single Mn atom adsorbed on Mo(110) at a biaxial strain of −1.5%
functional: r2SCAN+rVV10
closest Mo separation at the energetically most favourable adsorption site: 2.62 Å
height above the topmost atom of the clean surface at the most stable adsorption site: 2.08 Å
Bader charge at the preferred adsorption site: 0.25 e
magnitude of the Hirshfeld atomic spin population N↑ − N↓ of the adatom at the minimum-energy site: 4.39 Bohr magnetons